Compound & System & Theory & Remark & Result \\
\hline
the aqueous reaction Si(OH)2(OSiH3)(CH2NH2) + H3PO4 → Si(OH)2(CH2NH2)(OP(O)(OH)2) + SiH3(OH) & undissociated molecules at 1 mol/L in pure water, no explicit solvent & LC-ωPBE-D3(BJ)/SMD//B3LYP-D4 & checked against only a few measurements & ΔG of reaction (25 °C) -58.4 kJ/mol \\
HCl + Al(OH)$_2$(NHAlF(OH)(H$_2$O))(H$_2$O) = Al(OH)$_2$(NH$_2$)(H$_2$O) + AlFCl(OH)(H$_2$O) (aqueous, left to right) & un-ionized molecules at 1 M in pure water, without explicit solvation & r2SCAN-D4/SMD//B3LYP-D4 & checked against only a few measurements & ΔG of reaction (25 °C) -64.5 kJ/mol \\
reaction NH$_2$OH + SiH(GeH$_3$)$_3$ → Si(GeH$_3$)$_3$(ONH$_2$) + H$_2$ in aqueous solution & un-ionized molecules at 1 M in pure water, without explicit solvation & ωB97M-V/SMD//B3LYP-D4 & checked against only a few measurements & ΔG of reaction (25 °C) -32.6 kJ/mol; ΔE$_{elec}$ of reaction -31.0 kJ/mol \\
aqueous conversion of SiF(OH)$_2$(CH$_3$) and H$_3$PO$_4$ into CH$_4$ and SiF(OH)$_2$(OP(O)(OH)$_2$) & un-ionized molecules at 1 M in pure water, without explicit solvation & PBE0-D3(BJ)/SMD//B3LYP-D4 & checked against only a few measurements & ΔG of reaction (25 °C) -75.7 kJ/mol \\